DFT results

WGeSi (space group I4mm, No. 107), (110) surface plane, 13.9 Å slab; RPBE (remark: doubtful: it includes the strain energy of another functional's geometry); γ_surf 1.8 J m-2
Si5CGe4 (space group R3m), (11-20) surface, 3.8 Å film; MACE-MPA-0 (machine-learned potential); γ_surf 0.7 J m-2
Ni₂LuB₂C (space group I4/mmm, No. 139), (100) surface plane, 5.1 Å slab; MACE-MPA-0 (machine-learned potential); γ_surf 2.1 J m-2
4H-ZnS (space group P63mc), (10-10) surface, 6.7 Å film; Stillinger-Weber (force field); γ_surf 1.0 J m-2
Al₄GeO₈ (space group C2/m, No. 12), (001) surface plane, 22.8 Å slab; LAK (remark: doubtful: it includes the strain energy of another functional's geometry); γ_surf 1.7 J m-2
Fe2O3 (space group R-3c), (0001) surface, 6.6 Å film; AM05 (remark: doubtful: it includes the strain energy of another functional's geometry); γ_surf 1.4 J m-2; vs lab value: Fe2O3 (R-3c): mean surface energy 1.357 J/m²
wurtzite GaN (space group P63mc), (10-10) surface, 11.0 Å film; optB86b-vdW (remark: doubtful: it includes the strain energy of another functional's geometry); γ_surf 1.9 J m-2
L10 FeNi, (110) surface plane, 7.0 Å slab; SevenNet-l3i5 (machine-learned potential); γ_surf 2.1 J m-2
Ni3Sn-type CdMg₃, (0001) surface plane, 7.6 Å slab; GGA-PBE; γ_surf 0.5 J m-2
Ti2VCN2 (space group P3m1), (11-20) surface, 8.9 Å film; GGA-PBEsol; γ_surf 3.0 J m-2
Co₂CaAs₂ (space group I4/mmm, No. 139), (101) surface plane, 11.2 Å slab; DFT-LDA (remark: doubtful: it includes the strain energy of another functional's geometry); γ_surf 1.3 J m-2
LiZrSiAs (space group P4/nmm, No. 129), (100) surface plane, 5.4 Å slab; GGA-PBEsol; γ_surf 1.9 J m-2
HfMoN2 (space group P-6m2), (11-20) surface, 4.5 Å film; GGA-PBE; γ_surf 1.5 J m-2
Ti₄CN (space group I4̄m2, No. 119), (100) surface plane, 4.2 Å slab; GGA-PBE (remark: doubtful: it includes the strain energy of another functional's geometry); γ_surf 1.9 J m-2
zinc-blende CdS (space group F4̄3m, No. 216), (110) surface plane, 12.6 Å slab; rSCAN (remark: doubtful: it includes the strain energy of another functional's geometry); γ_surf 0.5 J m-2
eta2-CuAl (space group C2/m, No. 12), (100) surface plane, 10.9 Å slab; r²SCAN; γ_surf 1.7 J m-2
CeFeNiSi (space group Cmcm), (001) surface, 6.0 Å film; PET-OMat-S (machine-learned potential); γ_surf 1.7 J m-2
AlGaNP (space group P3m1, No. 156), (112̄0) surface plane, 3.5 Å slab; GGA-PBE; γ_surf 0.3 J m-2
Al₂CuIr (space group Cmme, No. 67), (110) surface plane, 6.5 Å slab; r²SCAN+SOC (remark: doubtful: it includes the strain energy of another functional's geometry); γ_surf 1.8 J m-2
PdPtSe₂S₂ (space group P2₁/c, No. 14), (001) surface plane, 8.4 Å slab; DFT-LDA; γ_surf 0.7 J m-2
GeSiC (space group Imm2), (010) surface, 5.1 Å film; PBE+D3(BJ); γ_surf 1.9 J m-2
thortveitite-type Cd2As2O7 (space group C2/m), (110) surface, 10.9 Å film; GGA-PBE (remark: doubtful: it includes the strain energy of another functional's geometry); γ_surf 0.4 J m-2
Cd5S4Se (space group Imm2), (100) surface, 4.2 Å film; GGA-PBEsol; γ_surf 0.3 J m-2
Pb5Se3Te2 (space group C2/m), (100) surface, 19.1 Å film; PET-OMat-S (machine-learned potential); γ_surf 0.3 J m-2
LuNbO4 (space group I41/amd), (110) surface, 10.1 Å film; GGA-PBE (remark: doubtful: it includes the strain energy of another functional's geometry); γ_surf 0.8 J m-2
CsCl-type CoSi (space group Pm3̄m, No. 221), (110) surface plane, 5.9 Å slab; GGA-PBE; γ_surf 1.0 J m-2
Co₃Mn (space group P4/mmm, No. 123), (110) surface plane, 7.9 Å slab; MEAM (force field); γ_surf 1.8 J m-2
CsKPtCl3Br3 (space group R3m), (11-20) surface, 3.7 Å film; GGA-PBEsol (remark: doubtful: it includes the strain energy of another functional's geometry); γ_surf 0.1 J m-2
trirutile-type Ta₂MgO₆, (100) surface plane, 4.7 Å slab; MACE-MPA-0 (machine-learned potential); γ_surf 1.0 J m-2
PbAgLi₂ (space group F4̄3m, No. 216), (110) surface plane, 9.4 Å slab; GGA-PBEsol; γ_surf 0.7 J m-2
NbW3 (space group Cmmm), (010) surface, 4.5 Å film; GGA-PBE (remark: doubtful: it includes the strain energy of another functional's geometry); γ_surf 2.9 J m-2
Ca₅Ba (space group C2/m, No. 12), (100) surface plane, 9.8 Å slab; GGA-PBE; γ_surf 0.4 J m-2